Q: What does r²SCAN+rVV10 give for Sn₃SeS₃ (Cmcm, #63)?
A: The main component Vzz of the EFG tensor at Se is -33.5 ×10²¹ V/m² and the electric field gradient asymmetry η at the selenium nucleus is 0.11.

Q: What does r²SCAN+rVV10 give for C6H16N6O6 (P21/c)?
A: The average volume of carbon atoms by Bader partitioning is 6.4 Å^3, the average volume of hydrogen atoms by Bader partitioning is 2.4 Å^3, the average volume of oxygen atoms by Bader partitioning is 17.1 Å^3 and the average volume of nitrogen atoms by Bader partitioning is 16.7 Å^3.

Q: What does r2SCAN give for TaMnIrZn (I4̄m2, #119) (remark: metallic, and in good metals electrons carry most of the heat)?
A: The ratio of bulk modulus to shear modulus is 3.65, the vl is 4.38 km/s, the transverse sound velocity is 1.96 km/s, the mean sound velocity vm is 2.22 km/s, the TD is 268 K and the theoretical minimum κL is 0.77 W/m·K.

Q: What does r2SCAN give for ZrNbGeC (P-3m1)?
A: The R at λ = 450 nm is 51 %, the R at λ = 550 nm is 50 %, the R at λ = 633 nm is 49 % and the R at λ = 650 nm is 48 %.

Task: estimate the r²SCAN+rVV10 result for BaSn₂S₃ (P2₁/m, #11).
Answer: me* (DOS) 1.3 m_0, conduction-band effective DOS at 300 K 3.8e+19 cm^-3, energy of the next conduction band above the lowest one 0.00 eV, mh 0.72 m_0, effective hole mass for density of states calculations 0.83 m_0 and valence-band effective DOS at 300 K 1.9e+19 cm^-3

Task: estimate the r2SCAN result for Ti₂NbZn₃ (P4/mmm, #123).
Answer: bare plasma frequency ωpl 4.69 eV, root mean square (RMS) electron velocity on the Fermi surface 5.22 ×10⁵ m/s, ρλ 12.2 ×10⁻¹⁶ Ω m², plasma frequency along the direction where it is lowest 3.08 eV, max. plasma freq. 5.31 eV and resistivity–mean free path product along the best axis 9.54 ×10⁻¹⁶ Ω m²

Task: estimate the r2SCAN result for NdAuIn (P6̄2m, #189).
Answer: shear modulus G 29.4 GPa, Young's modulus of elasticity 79.1 GPa, Poisson's ratio 0.35, volumetric mass density 10.4 g/cm³, modulus of hydrostatic compression 85.8 GPa and universal anisotropy factor AU 4.7

Task: estimate the r2SCAN result for La₄AgC (C2/c, #15).
Answer: unscreened free-carrier plasma energy ħω_p 1.97 eV, minimum unscreened plasma energy over polarizations 1.81 eV, position of the lowest plasmon resonance 10.59 eV, plasmonic quality factor −ε1/ε2 at 633 nm 0.23, total solar absorptance of an opaque surface 42 % and daylight transmission at 10 nm thickness 33 %